Computed values

At the r2SCAN+rVV10 level, I4/mmm Ba2ZnN2(110) on I-42d AgAlTe2(110) shows a work of separation of 0.894 J/m², a shortest distance across of 1.84 Å and an interface dipole of -2.10 eV.